DFT results

formula  theory  remark  highest Γ-point phonon frequency [cm⁻¹]
sinoite (disilicon dinitride oxide)  DFT-PBEsol  without LO-TO splitting  1056